Computed values

a-InGaZnO4 at a low density of 5.24 g/cm³, O atom (of a hydroxyl; neighbours Ga at 1.85 Å (which has 4 O), Zn at 2.04 Å (3 O); H at 0.984 Å; 0.98 Å from the defect) at interstitial H (charge -1; as a hydroxyl; nearest metals Ga at 2.3 Å, Zn at 2.6 Å, Ga at 2.7 Å, Ga at 3.0 Å and In at 3.6 Å) by LAK ΔSCF on r2SCAN geometries (remark: a learned potential made the glass; metals trap two of the electrons, and in HSE06 such forms are almost never as stable as charge +1; without the cell's charged background, about 0.2 eV higher per unit of positive charge) → O 1s XPS binding energy shift vs. the mean over O atoms in the defect-free film 1.61 eV